Computed values

Task: estimate the harmonic transition-state theory on RPBE//rev-vdW-DF2 result for the reaction Rh(acac)(cod)* → Rh(cod)* + acac* on Rh(211) precovered with 5.6 CH3 per nm² (1.78 nm² cell, acac: acetylacetonate, cod: 1,5-cyclooctadiene) (remark: the barrier may be too high, as the path starts above the reactants' lowest state; DFT didn't follow the whole path; may be too fast, as any rise to the separated fragments isn't counted).
Answer: log10 of the reactive uptake coefficient at 300 °C, excluding site blocking by the layer -39.2

Task: estimate the harmonic transition-state theory on rev-vdW-DF2 result for the reaction Mo((CH3)3CN)2(N(CH3)2)2* → Mo((CH3)3CN)(N(CH3)2)2* + (CH3)3CN* on Mo(321) precovered with 3.0 N(CH3)2 per nm² (1.67 nm² cell) (remark: this method missed its lab check on clean surfaces' barriers; the saddle has no imaginary mode on a rigid slab; any barrier to entering the layer is left out; may be too fast, as any rise to the separated fragments isn't counted).
Answer: log10 of the reactive uptake coefficient at 300 °C, excluding site blocking by the layer -20.6